A silicon vacancy defect neighboring arsenic incorporated on the silicon sublattice (Vac$_{\mathrm{Si}}$–As$_{\mathrm{Si}}$) in 4H-SiC (P6$_3$mc, hexagonal) (4H polytype, charge -1, spin 1, on the quasi-cubic site of Si and the quasi-cubic site of Si, about C1 symmetry, nucleus: Si with 4 C at 1.83 to 1.90 Å, 1.83 Å from the atom with the most spin, the lower in isotropic coupling's size of 2 such) was studied in DD-PBE0 on HSE06 geometries (remark: the isotropic part lacks core polarization), where its ²⁹Si a$_{iso}$ equals 14.6 MHz and its anisotropic ²⁹Si hyperfine constant b (A∥ = a + 2b) equals 0.19 MHz.
Platinum on a lattice site neighboring boron on a lattice site (Pt$_{\mathrm{Si}}$–B$_{\mathrm{Si}}$) in Si-I (charge 0, spin 1/2, about C3v symmetry, nucleus: Si with 4 Si at 2.35 to 2.40 Å, 3.64 Å from the atom with the most spin, mean of 3 alike) was studied in r2SCAN on HSE06 geometries (remark: the isotropic part lacks core polarization), where its ²⁹Si a$_{iso}$ equals -36.1 MHz and its anisotropic ²⁹Si hyperfine constant b (A∥ = a + 2b) equals -5.72 MHz.
Within DD-PBE0 on HSE06 geometries, an oxygen vacancy defect neighboring carbon incorporated on the silicon sublattice (Vac$_{\mathrm{O}}$–C$_{\mathrm{Si}}$) in alpha-quartz SiO$_2$ (charge -1, spin 1/2, about C1 symmetry, nucleus: Si with 4 O at 1.60 to 1.64 Å, 2.78 Å from the atom with the most spin) (remark: the isotropic part lacks core polarization) is found to have a ²⁹Si a$_{iso}$ of -54.0 MHz and an anisotropic ²⁹Si hyperfine constant b (A∥ = a + 2b) of -3.45 MHz.
Within r2SCAN on HSE06 geometries, a silicon–nitrogen divacancy (Vac$_{\mathrm{Si}}$–Vac$_{\mathrm{N}}$) in sinoite (Si$_2$N$_2$O) (charge +1, spin 1, about C1 symmetry, nucleus: Si with 1 O at 1.61 Å and 3 N at 1.70 to 1.95 Å, 6.61 Å from the atom with the most spin) (remark: the isotropic part lacks core polarization) is found to have a ²⁹Si a$_{iso}$ of -6.94 MHz and an anisotropic ²⁹Si hyperfine constant b (A∥ = a + 2b) of -1.24 MHz.
Within HSE06, a vacancy of N in β-Si3N4 (P63/m) (charge 0, spin 1/2, on the N site with 3 Si at a mean 1.73 Å, about Cs symmetry, nucleus: Si with 3 N at 1.76 to 1.80 Å, 3.02 Å from the atom with the most spin) (remark: the isotropic part lacks core polarization) is found to have a ²⁹Si a$_{iso}$ of -161 MHz and an anisotropic ²⁹Si hyperfine constant b (A∥ = a + 2b) of -11.5 MHz.
Iron in an interstitial position (Fe$_{\mathrm{i}}$) in zinc-blende Si$_{0.5}$Ge$_{0.5}$ (an ordered alloy, charge 0, spin 1, about Td symmetry, nucleus: Si with 4 Ge at 2.40 Å, 8.2 Å from the atom with the most spin, mean of 24 alike) was studied in r2SCAN on HSE06 geometries (remark: the isotropic part lacks core polarization), where its ²⁹Si a$_{iso}$ equals 1.06 MHz and its anisotropic ²⁹Si hyperfine constant b (A∥ = a + 2b) equals -0.08 MHz.